Task: estimate the r2SCAN+SOC result for AlInTe2(11-20) surface (space group R3m) (t_film = 10.1 Å).
Answer: surface energy per unit area 0.21 J/m2

Task: estimate the r²SCAN result for Hg2MgS3(100) surface (space group Cmc21) (t_film = 6.1 Å).
Answer: E_vac − E_VBM 6.30 eV

Task: estimate the SevenNet-0 (machine-learned potential) result for an Ag substitutional on Pt (AgPt) (4-fold site) in PdPt3Y2Ge4 (space group C222) (substituted fraction x = 1/9).
Answer: substitution energy E_sub 1.16 eV

Q: What does PBEsol give for a C substitutional on N (CN) in NbO-type tungsten mononitride (substituted fraction x = 1/12)?
A: The substitution energy E_sub is 2.41 eV.

Task: estimate the r2SCAN+D3(BJ) result for VTe5 (space group Cmcm).
Answer: cell volume per atom 31.4 Å3/atom

Task: estimate the r²SCAN result for Co2Fe(110) surface (space group C2/m) (t_film = 3.4 Å).
Answer: surface energy per unit area 2.68 J/m2

Q: What does r²SCAN give for a neutral Si monovacancy (VSi) (9-fold site) in Rh6MgSi4 (space group P-6m2) (33-atom host supercell, chemical potentials taken from the elemental phases)?
A: The E_f is 4.90 eV.

Q: What does r²SCAN give for ZrTi3Ta6Si8 (space group P1)?
A: The crystallographic density D_x is 9.008 g/cc, the average nearest-neighbour interatomic distance is 2.526 Å, the a-axis lattice constant is 6.584 Å, the unit-cell edge length b is 6.765 Å, the c lattice constant is 6.776 Å and the average bond length from Ti to its 12 closest atoms is 2.962 Å.

Q: What does r2SCAN+D3(BJ) give for a neutral Sc monovacancy (VSc) in CuScY (space group P31m) (27-atom host supercell, chemical potentials taken from the elemental phases)?
A: The E_f is 1.89 eV.

Q: What does r²SCAN give for SnFr2I4(100) surface (space group I4/mmm) (t_film = 12.3 Å)?
A: The E_vac − E_VBM is 4.77 eV.

Task: estimate the r²SCAN result for Mo2Ru3Ni (space group P-6m2) (remark: doubtful; without LO-TO splitting).
Answer: highest optical phonon frequency at Γ 258 1/cm

Q: What does vdW-DF3-opt1 give for ZrHf3Se5Te3 (space group P1)?
A: The computed energy of the lowest unoccupied state relative to the highest occupied state is 0.000 eV.

Task: estimate the PBEsol result for Ni5Pt3 (space group C2/m).
Answer: density of states N(E) averaged over approximately E_F ± 0.4 eV 1.486 states/eV per atom, spin polarisation in the vicinity of the Fermi level -50.43 % and largest local magnetic moment (spin contribution) 0.766 μ_B

Q: What does HSE06 give for Cl substituting for Br in InSb2O4Br (space group P4/mmm) (1 in 4)?
A: The computed largest gap near E_F is 1.783 eV and the computed energy of the lowest unoccupied state relative to the highest occupied state is 1.783 eV.

Q: What does PBEsol give for the (110) surface of MnFe2Co (space group Pmm2) (10.2 Å film)?
A: The E_vac − E_F is 4.28 eV.

Q: What does BEEF-vdW give for Rb2K4SbBi (space group P-6m2)?
A: The single-crystal elastic constant C33 is 23.47 GPa, the single-crystal elastic constant C44 is 3.09 GPa and the isotropic Poisson ratio (VRH) is 0.314.

Task: estimate the PBEsol+DMFT result for Ti2Zr2HfN5 (space group Immm).
Answer: computed energy band gap 0.00 eV

Task: estimate the LDA result for Ga substituting for Al in Zr2Al2Si2C5 (space group R-3m) (25% Ga).
Answer: density of states N(E) averaged over approximately E_F ± 0.4 eV 0.131 states/eV per atom

Task: estimate the HSE06 result for Sn substituting for Ga in BaSrPd2Ga2 (space group P-3m1) (1 in 8).
Answer: density of states N(E) averaged over approximately E_F ± 0.4 eV 0.600 states/eV per atom

Task: estimate the r²SCAN result for AlGa5Mn6(010) surface (space group Cmmm) (t_film = 5.7 Å).
Answer: average nearest-neighbour interatomic distance 2.664 Å, distance between the top and bottom atomic planes of the slab 4.120 Å and minimum nearest-neighbour distance 2.652 Å

Task: estimate the TM result for SnRhY2(010) surface (space group P21/m) (t_film = 3.9 Å).
Answer: density of states N(E) averaged over approximately E_F ± 0.2 eV 0.844 states/eV per atom

Task: estimate the PBEsol result for Zn substituting for Pt in RuRh2Pt (space group I4/mmm) (20% Zn).
Answer: density of states N(E) averaged over approximately E_F ± 0.4 eV 1.071 states/eV per atom

Task: estimate the AM05 result for ZrRu6P4 (space group P-6m2).
Answer: density of states N(E) averaged over approximately E_F ± 0.4 eV 0.392 states/eV per atom

Task: estimate the HSE06 result for CuMgCa(100) surface (space group Pbcm) (t_film = 5.7 Å) (remark: doubtful: it includes the strain energy of another functional's geometry).
Answer: surface energy per unit area 0.65 J/m2

Task: estimate the r2SCAN+SOC result for ScZr2P (space group Cmcm).
Answer: computed energy band gap 0.00 eV

Q: What does r²SCAN give for a Mg substitutional on Ag (MgAg) in AgPd2Ca3 (space group P4/mmm) (substituted fraction x = 1/4)?
A: The density of states N(E) averaged over approximately E_F ± 0.4 eV is 0.385 states/eV per atom.

Q: What does PBEsol give for Cr4Mo (space group I4/m)?
A: The lowest ω_opt(Γ) (< 0 if imaginary) is 192.6 1/cm.

Q: What does vdW-DF-C09 give for La2Ca4As3O2 (space group I4/mmm) (remark: doubtful)?
A: The density of states N(E) averaged over approximately E_F ± 0.4 eV is 0.238 states/eV per atom.

Task: estimate the HSE06 result for a (100) film of Mg3Pt7 (about 14 Å thick ({110} on the underlying cubic axes), with In for the outermost Mg).
Answer: density of states N(E) averaged over approximately E_F ± 0.2 eV 0.406 states/eV per atom

Q: What does r2SCAN+rVV10 give for IrScBaO6(11-20) surface (space group P312) (t_film = 8.0 Å)?
A: The surface energy per unit area is 0.87 J/m2.

Q: What does r²SCAN give for WMoIrAg (space group Pmma)?
A: The formation enthalpy is 0.18 eV per atom.

Q: What does optPBE-vdW give for Zn4HgMg3Te8 (space group P3m1)?
A: The computed largest gap near E_F is 0.591 eV and the computed energy of the lowest unoccupied state relative to the highest occupied state is 0.591 eV.